Calculated properties

According to optB88-vdW, SnGe3Br8 (P-6m2) has a calculated minimum direct band gap of 2.245 eV.
At the HSE06@PBE level, KLiH2Te2 (Pm) (+1.6% uniaxial strain along [001]) shows a calculated minimum direct band gap of 3.128 eV.